Calculated properties

| compound | symmetry | case | functional | result |
|---|---|---|---|---|
| WMo3S3Te5 | Pm | +1.6% biaxial strain in the (001) plane, other dimensions held | rev-vdW-DF2 | mean NN distance 2.553 Å; shortest bond length from Mo to its first coordination sphere 2.430 Å; d_max from Mo to its first coordination shell 2.757 Å |
| rutile TiO₂ | P4₂/mnm | (001) in-plane biaxial strain of +1.5%, no out-of-plane cell relaxation | DFT (PBE) | mean NN distance 1.967 Å; shortest bond length from O to its first coordination sphere 1.967 Å; d_max from O to its first coordination shell 2.044 Å |
| Sc3InN4 | Pm-3m | on the lattice of Sc3TiN4 | DFT-LDA | mean NN distance 2.181 Å; average of the 6 shortest interatomic distances from the In site 2.181 Å |
| ordered GeS₀.₅Se₀.₅ | Pmn2₁ | (010) in-plane biaxial strain of +1.6%, no out-of-plane cell relaxation | rev-vdW-DF2 | mean NN distance 2.517 Å; shortest bond length from S to its first coordination sphere 2.442 Å; d_max from S to its first coordination shell 2.510 Å |
| HfVSe₄ | P3̄m1 | (0001) in-plane biaxial strain of +2%, no out-of-plane cell relaxation | PBE+D3(BJ) | mean NN distance 2.595 Å; shortest bond length from Hf to its first coordination sphere 2.651 Å; d_max from Hf to its first coordination shell 2.652 Å |
| PtNiSi₂ | Pm | +1.5% [100]/[010] shear strain | DFT (PBEsol) | mean NN distance 2.358 Å; shortest bond length from Ni to its first coordination sphere 2.315 Å; d_max from Ni to its first coordination shell 3.031 Å |
| ordered SnS₁.₇₅Se₀.₂₅ | Cm | under uniaxial strain of +2% in the [001] direction, other dimensions fixed | PBE+D3(BJ) | mean NN distance 2.599 Å; shortest bond length from Se to its first coordination sphere 2.697 Å; d_max from Se to its first coordination shell 2.725 Å |
| zinc-blende AlP | F4̄3m | (110) in-plane biaxial strain of +1%, no out-of-plane cell relaxation | DFT (PBEsol) | mean NN distance 2.382 Å; shortest bond length from P to its first coordination sphere 2.382 Å; d_max from P to its first coordination shell 2.388 Å |
| MgSnO₂ | P4mm | using the CdSnO₂ cell parameters | rev-vdW-DF2 | mean NN distance 2.087 Å; average of the 4 shortest interatomic distances from the Mg site 2.032 Å |
| Ge₃Si₁₁ | R3m | under uniaxial strain of +1% in the [0001] direction, other dimensions fixed | DFT (PBEsol) | mean NN distance 2.374 Å; shortest bond length from Ge to its first coordination sphere 2.386 Å; d_max from Ge to its first coordination shell 2.463 Å |
| ZrAu₂ | I4/mmm | using the TiAu₂ cell parameters | DFT (PBEsol) | mean NN distance 2.783 Å; average of the 10 shortest interatomic distances from the Zr site 2.804 Å |
| Ti₄N₄SO | Cm | +4.5% [100]/[010] shear strain | DFT (PBE) | mean NN distance 1.921 Å; shortest bond length from N to its first coordination sphere 1.904 Å; d_max from N to its first coordination shell 1.944 Å |
| PdCoB₂ | Pmn2₁ | using the FeCoB₂ cell parameters | DFT (PBEsol) | mean NN distance 1.920 Å; average of the 7 shortest interatomic distances from the Pd site 2.217 Å |
| CuInSe₂ | R3m | (101̄0) in-plane biaxial strain of -2.25%, no out-of-plane cell relaxation | DFT (PBE) | mean NN distance 2.463 Å; shortest bond length from Cu to its first coordination sphere 2.398 Å; d_max from Cu to its first coordination shell 2.516 Å |
| tetragonal K2SnCl6 | P4/mnc | +3.6% biaxial strain in the (001) plane, other dimensions held | DFT (PBE) | mean NN distance 2.669 Å; shortest bond length from Sn to its first coordination sphere 2.474 Å; d_max from Sn to its first coordination shell 2.484 Å |
| Cu3Fe | Fm-3m | on the lattice of Ni3Fe | DFT (PBE) | mean NN distance 2.444 Å; average of the 8 shortest interatomic distances from the Cu site 2.444 Å |